Computed values

MACE-MPA-0 (machine-learned potential) gives GaBAs2 [P-4m2, No. 115] an E_form of 0.0 eV atom⁻¹.
BEEF-vdW gives AgAlPbTe4 [I-4] an E_form of -0.2 eV atom⁻¹.
SCAN+rVV10 gives Ba2FeZnN [P4/mmm] (remark: not the ground state; doubtful) an E_form of -0.2 eV atom⁻¹.
DFT-LDA predicts that Sr3TiGeO7 [I4mm, No. 107] (remark: doubtful: it includes the strain energy of another functional's geometry) has an E_form of -3.2 eV atom⁻¹.